Simulation summary

With harmonic transition-state theory on rev-vdW-DF2, we obtain for the surface reaction Si₂H₆(ads) → 2 SiH₃(ads) on Mo(110) with 2.3 preadsorbed Cp ligands per nm² (1.75 nm² cell) (remark: this method missed its lab check on clean surfaces' barriers; the path may rise further; only an estimate, as no saddle converged) a log10 of the backward rate constant in s⁻¹ (300 °C, per site at unit coverages) of -22.8. Calculations on NH₃* → NH₂* + H* on Ir(111) at an hfac precoverage of 1.9 nm⁻² (1.61 nm² cell, hfac: hexafluoroacetylacetonate) with harmonic transition-state theory on r²SCAN+rVV10//rev-vdW-DF2 (remark: the same calculation in rev-vdW-DF2 missed its lab check on clean surfaces' barriers; the layer rearranges into a higher form than its reference, and a lower one may exist) yield a log10 of the backward rate constant in s⁻¹ (300 °C, per site at unit coverages) of 2.3.